DFT results

With HSE06, we obtain for La on Mg's site in MgZn7Se8 (F-43m) (an ordered alloy) a d_NN(La–Se) at q = +1 of 2.79 Å and an off-center distance of the La dopant, charge state +1 of 0.77 Å. Calculations on La on Mo's site in 2H-MoSe2 (P63/mmc) with DD-RSH-CAM yield a d_NN(La–Se) at q = -3 of 2.79 Å and an off-center distance of the La dopant, charge state -3 of 0.01 Å.